Calculated properties

AlScN2 (space group C2/m) was studied in HSE06, where its theoretical direct gap Eg,dir equals 2.386 eV.